First-principles data

DFT-r2SCAN gives YNi2AsN in Cmcm a principal component of the electric field gradient at the arsenic site of -2.08 ×10²¹ V/m², an EFG asymmetry (As) of 0.99, a magnitude of the As quadrupole coupling constant of 15.6 MHz, a highest zero-field quadrupole resonance frequency of the As nuclei of 9.00 MHz, a principal component of the electric field gradient at the nitrogen site of 4.09 ×10²¹ V/m² and an EFG asymmetry (N) of 0.47.